Within r2SCAN shifted to the HSE06 gap, Na2BaNp2O7 (space group I4/mmm) is found to have a real part of the refractive index at 589 nm with the electric field perpendicular to c of 2.09 and a real part of the refractive index for E ∥ c at 589 nm of 2.05.